Calculated properties

We ran TM on Si-site Al (next to 1 C) in Si6CGe5 (C222, orthorhombic) (substituted fraction x = 1/12) (remark: doubtful: it includes the strain energy of another functional's geometry) and found that its substitution energy is 0.15 eV. When P-site S in Rh4SiP (R-3m, rhombohedral) (substituted fraction x = 1/4) is calculated with LDA (remark: doubtful: it includes the strain energy of another functional's geometry), the substitution energy is 0.76 eV. We ran PBEsol on Pb-site Ag in PbSn2S3 (P-3m1, trigonal) (substituted fraction x = 1/4) (remark: doubtful) and found that its substitution energy is 1.16 eV. We ran PBEsol on Ru-site Ag in Ta3Ru (Fm-3m, cubic) (substituted fraction x = 1/8) (remark: doubtful) and found that its substitution energy is 2.28 eV. We ran PET-OMat-S (machine-learned potential) on Ni substituting for Zn in Ag5ZnSb (P4/mmm) (1 in 4) and found that its substitution energy is 0.90 eV. We ran HSE06 on Fe-site Ni in Zr5Fe2Pd (I4/mcm, tetragonal) (substituted fraction x = 1/8) and found that its substitution energy is -1.88 eV. We ran r2SCAN+rVV10 on Mo-site Cu in La2MoO6 (I4_1/acd, tetragonal) (substituted fraction x = 1/4) (remark: doubtful: it includes the strain energy of another functional's geometry) and found that its substitution energy is 11.54 eV. We ran HSE06 on Cl-site Br in BaH2O7Cl2 (C2/c, monoclinic) (substituted fraction x = 1/4) and found that its substitution energy is 0.46 eV. When Fe-site Ru in FeAl3 (P4_2/mnm, tetragonal) (substituted fraction x = 1/8) is calculated with PBEsol, the substitution energy is -0.36 eV. We ran PBEsol on Sc-site Ti in ScPdNiGa (F-43m, cubic) (substituted fraction x = 1/8) and found that its substitution energy is 0.38 eV. When P-site Se in CsNaCuP (P2_1/m, monoclinic) (substituted fraction x = 1/8) is calculated with r2SCAN (remark: doubtful), the substitution energy is -0.43 eV. When Au-site Zn in NaAuTe (P6_3/mmc, hexagonal) (substituted fraction x = 1/8) is calculated with PBEsol+D3(BJ) (remark: doubtful: it includes the strain energy of another functional's geometry), the substitution energy is 0.28 eV. When S-site P (site 1 of 3) in Ti4PdS8 (C2/m, monoclinic) (substituted fraction x = 1/16) is calculated with HSE06 (remark: doubtful: it includes the strain energy of another functional's geometry), the substitution energy is 1.41 eV. We ran PET-OMAD-S (machine-learned potential) on Sc substituting for La in La2CuO4 (Cmce) (1 in 8) and found that its substitution energy is -1.59 eV. When Co substituting for Fe in SrSc2FeO6 (R-3) (1 in 4) is calculated with r2SCAN (remark: doubtful: the cells may differ in a second way, such as a distortion that only some of them made, so their differences needn't come from the stated change), the substitution energy is 1.06 eV. When Cd-site Ga in Ag2CdGeS4 (Pna2_1, orthorhombic) (substituted fraction x = 1/4) is calculated with SOGGA (remark: doubtful: it includes the strain energy of another functional's geometry), the substitution energy is 0.63 eV. We ran r2SCAN on In-site Ga (site 1 of 6) in In6AlP6As (R3m, rhombohedral) (substituted fraction x = 1/18) and found that its substitution energy is -0.18 eV. We ran AM05 on As-site Ge in CuGa3As2Se2 (P-4m2, tetragonal) (substituted fraction x = 1/8) (remark: doubtful: it includes the strain energy of another functional's geometry) and found that its substitution energy is 0.83 eV. When S substituting for C in Hf3CP (Cmcm) (1 in 6) is calculated with r2SCAN+SOC (remark: doubtful: it includes the strain energy of another functional's geometry), the substitution energy is -0.23 eV. We ran PBEsol on Ca-site Sr in CaPd3Au2 (P6/mmm, hexagonal) (substituted fraction x = 1/6) and found that its substitution energy is -0.15 eV. We ran HSE06 on As-site Si (site 3 of 3) in Al7N2As5 (Cm, monoclinic) (substituted fraction x = 1/10) (remark: doubtful: it includes the strain energy of another functional's geometry) and found that its substitution energy is 2.17 eV. When Al-site In in L12 TiAl3 (Pm-3m, cubic) (substituted fraction x = 1/24) is calculated with r2SCAN, the substitution energy is 0.81 eV. When In substituting for Al (site 2 of 3) in TaIr4Al5 (P4/mmm) (1 in 20) is calculated with MS-B86bl (remark: doubtful: it includes the strain energy of another functional's geometry), the substitution energy is 1.68 eV. We ran HSE06 on Ti-site Sc in TiRu2Ni2Al3 (Cm, monoclinic) (substituted fraction x = 1/4) and found that its substitution energy is 0.08 eV.